Calculated properties

With r2SCAN+rVV10//rev-vdW-DF2, we obtain for the dissociation of adsorbed CH3CH2I into adsorbed CH3CHI and H on F-precovered Ru(0001) (11.8 F atoms per nm²) (supercell area of 1.02 nm²) (remark: the same calculation in rev-vdW-DF2 missed its lab check on clean surfaces' barriers; the barrier may be far too high, as the path may not begin at the reactant's lowest pose; the clean surface's value is doubtful) a change in transition-state energy from the clean surface, with both energies relative to the gas of 1.73 eV.

Calculations on CH3CH(CH3)OH* → CH3CH(CH2)OH* + H* on Rh(111) precovered with 3.0 CH2CHCH2/nm² (supercell area of 1.01 nm²) with RPBE//rev-vdW-DF2 (remark: it binds differently on the clean surface) yield a change in transition-state energy from the clean surface, with both energies relative to the gas of 0.72 eV.

Calculations on the dissociation of adsorbed CF3CHO into adsorbed CF3CO and H on N-precovered Ir(111) (3.9 N atoms per nm²) (supercell area of 1.03 nm²) with rev-vdW-DF2 (remark: this method missed its lab check on clean surfaces' barriers; the clean surface's value is doubtful) yield a change in transition-state energy from the clean surface, with both energies relative to the gas of 0.33 eV.

Calculations on the reaction CH3OH* → CH3* + OH* on Mo(110) precovered with 1.7 PhEt per nm² (1.75 nm² cell, PhEt: ethylbenzene) with optB88-vdW//rev-vdW-DF2 (remark: the same calculation in rev-vdW-DF2 missed its lab check on clean surfaces' barriers; the search may have missed a lower arrangement of the layer; the clean surface's cell may differ in width) yield a change in transition-state energy from the clean surface, with both energies relative to the gas of 0.17 eV.